Calculations on SiHCl3 adsorbed on Si-terminated Mo3Si(110) precovered with 14.8 F per nm² (1.35 nm² cell) with r2SCAN+rVV10//rev-vdW-DF2 (remark: the same calculation in rev-vdW-DF2 missed its lab check on clean surfaces; the surface itself rearranges; the layer rearranges into a lower form than its reference; may include a further rebuilding of the surface) yield an adsorption energy, with more negative values meaning stronger binding of -0.35 eV.
Calculations on the reaction O-H* + SiI4 → O-SiI3* + HI (first ligand exchange) on a-SiO2 at a surface coverage of 4.1 OH/nm² (1.45 nm² surface cell) with r2SCAN+rVV10 (remark: one patch of a glass that a learned potential made; so low a frequency is only rough) yield a lower limit of the transition-state imaginary vibrational frequency of 19 cm^-1.
Calculations on inward diffusion of C at the Al-terminated NiAl(100) surface (1.5 C atoms/nm², from its most stable site on the surface to that up to 2.15 Å deep) with rev-vdW-DF2 + harmonic transition-state theory (remark: not checked against measurements; the saddle leads to a state with a displaced host atom) yield a lg(k/s⁻¹) at 200 °C of -8.6, a lg(k/s⁻¹) at 300 °C of -4.8 and a lg(k/s⁻¹) at 400 °C of -2.0.
Calculations on the reaction chd* → cyclo[CH2CHCHCHCHCH]* + H* on Ru(0001) precovered with 1.9 chd per nm² (1.59 nm² cell, chd: 1,3-cyclohexadiene) with harmonic transition-state theory on r2SCAN+rVV10//rev-vdW-DF2 (remark: the same calculation in rev-vdW-DF2 missed its lab check on clean surfaces' barriers; may be too fast, as any rise to the separated fragments isn't counted) yield a log10 of the forward rate constant in s⁻¹ at 200 °C of 12.5, a log10 of the forward rate constant in s⁻¹ at 300 °C of 12.7 and a log10 of the forward rate constant in s⁻¹ at 400 °C of 12.7.